Computed values

crystal & system & theory & remark & result \\
\hline
gaseous PtF4⁺ & cation of: platinum tetrafluoride & ωB97M-V//ωB97X-D3(BJ) & - & multiplicity of the most stable spin state 4 \\
gaseous AlH(iBu)⁻ & anion of: hydrido(isobutyl)aluminium & ωB97M-V//ωB97X-D3(BJ) & - & multiplicity of the most stable spin state 1 \\
gaseous FeBr2⁻ & anion of: iron dibromide & ωB97M-V//ωB97X-D3(BJ) & - & multiplicity of the most stable spin state 4 \\
gaseous La(SH)2⁺ & cation of: bis(sulfanyl)lanthanum & ωB97M-V//ωB97X-D3(BJ) & - & multiplicity of the most stable spin state 1 \\
gaseous WF3Cl2⁺ & cation of: dichlorotrifluorotungsten & ωB97M-V//ωB97X-D3(BJ) & - & multiplicity of the most stable spin state 1 \\
gaseous WF4⁻ & anion of: tungsten tetrafluoride & ωB97M-V//ωB97X-D3(BJ) & - & multiplicity of the most stable spin state 2 \\
gaseous RhCp(thf)⁺ & cation of: (cyclopentadienyl)(tetrahydrofuran)rhodium & ωB97M-V//ωB97X-D3(BJ) & - & multiplicity of the most stable spin state 2 \\
gaseous Fe(CO)5 & - & ωB97M-V//PBE0-D3(BJ) & - & multiplicity (2S + 1) of the ground state 1 \\
gaseous FeO(OH)2 & name: dihydroxooxoiron & ωB97M-V//ωB97X-D3(BJ) & - & multiplicity of the most stable spin state 5 \\
gaseous OsI & name: osmium monoiodide & ωB97M-V//ωB97X-D3(BJ) & - & multiplicity of the most stable spin state 4 \\
gaseous ScMe & name: methylscandium & ωB97M-V//ωB97X-D3(BJ) & spin-contaminated & multiplicity of the most stable spin state 1 \\
gaseous Ti(NH2)(NMe2)⁻ & anion of: amido(dimethylamido)titanium & ωB97M-V//ωB97X-D3(BJ) & - & multiplicity of the most stable spin state 2 \\
gaseous RhF6 & name: rhodium hexafluoride & ωB97M-V//ωB97X-D3(BJ) & - & multiplicity of the most stable spin state 4 \\
gaseous WCl(OH)⁻ & anion of: chloro(hydroxo)tungsten & ωB97M-V//ωB97X-D3(BJ) & - & multiplicity of the most stable spin state 4 \\
gaseous CoF2(OH)⁻ & anion of: difluoro(hydroxo)cobalt & ωB97M-V//ωB97X-D3(BJ) & - & multiplicity of the most stable spin state 4 \\
gaseous NiH(dmap) & name: (1-dimethylamino-2-propoxo)hydridonickel & ωB97M-V//ωB97X-D3(BJ) & - & multiplicity of the most stable spin state 3 \\
gaseous SiMe(NEt2) & name: (diethylamido)(methyl)silicon & ωB97M-V//ωB97X-D3(BJ) & - & multiplicity of the most stable spin state 1 \\
gaseous CoF4 & name: cobalt tetrafluoride & ωB97M-V//ωB97X-D3(BJ) & - & multiplicity of the most stable spin state 6 \\
gaseous SbEt2 & - & ωB97M-V//PBE0-D3(BJ) & - & multiplicity (2S + 1) of the ground state 2 \\
gaseous Co(tmeda)ClI & tmeda: tetramethylethylenediamine & ωB97M-V//ωB97X-D3(BJ) & - & lowest-energy spin multiplicity 4 \\
gaseous W(CO)5(NMe3) & - & ωB97M-V//PBE0-D3(BJ) & - & multiplicity (2S + 1) of the ground state 1 \\
gaseous RhCp(SMe2)⁻ & anion of: (cyclopentadienyl)(dimethyl sulfide)rhodium & ωB97M-V//ωB97X-D3(BJ) & - & multiplicity of the most stable spin state 2 \\
gaseous HfCp(OMe)2⁻ & anion of: (cyclopentadienyl)dimethoxohafnium & ωB97M-V//ωB97X-D3(BJ) & more diffuse functions might bind the anion more; the ion is at best metastable & multiplicity of the most stable spin state 1 \\
gaseous MoBr5⁺ & cation of: molybdenum pentabromide & ωB97M-V//ωB97X-D3(BJ) & a ground state's spin is unsure & multiplicity of the most stable spin state 1 \\
gaseous Sb(NH2)2⁻ & anion of: diamidoantimony & ωB97M-V//ωB97X-D3(BJ) & - & multiplicity of the most stable spin state 1 \\
gaseous ReO3⁻ & anion of: rhenium trioxide & ωB97M-V//ωB97X-D3(BJ) & - & multiplicity of the most stable spin state 1 \\
gaseous In(CH2)(CH3)2 & - & ωB97M-V//ωB97X-D3(BJ) & - & lowest-energy spin multiplicity 2 \\
gaseous Mo(C2H4)(CO)3 & name: tricarbonyl(ethylene)molybdenum & ωB97M-V//ωB97X-D3(BJ) & - & multiplicity of the most stable spin state 1 \\
gaseous VH3⁻ & anion of: vanadium trihydride & ωB97M-V//ωB97X-D3(BJ) & - & multiplicity of the most stable spin state 4 \\
gaseous BaH⁻ & anion of: barium monohydride & ωB97M-V//ωB97X-D3(BJ) & - & multiplicity of the most stable spin state 1 \\
gaseous H & - & ωB97M-V//ωB97X-D3(BJ) & - & lowest-energy spin multiplicity 2 \\
gaseous Cu(thd)⁺ & cation of: (2,2,6,6-tetramethyl-3,5-heptanedionato)copper & ωB97M-V//ωB97X-D3(BJ) & - & multiplicity of the most stable spin state 2 \\